DFT results

Crystal; Space group; System; Theory; Result
wurtzite AlN; P63mc; Zn on Al's site next to a vacancy of N, charge -1, spin 1/2, about Cs symmetry; DD-PBE0 on HSE06 geometries; "net spin on all the Al atoms 0.63 electrons; net spin on all the N atoms 0.29 electrons; net spin on all the Zn atoms 0.08 electrons"
corundum (Al2O3); -; Hf–C defect pair (Hf(Al)–C(O)), q = 0, S = 1/2, approximately C1 symmetry; HSE06; "net spin on all the Al atoms 0.03 electrons; net spin on all the C atoms 0.74 electrons; net spin on all the Hf atoms 0.07 electrons; net spin on all the O atoms 0.16 electrons"